RPBE gives C at the bcc W Σ19(116)[1-10] STGB (with 1.62 solute atoms per square nanometre) (remark: the same calculation in r2SCAN missed its lab check) a segregation energy from its most stable site in bulk W (negative if bound) (most stable site) of -2.54 eV.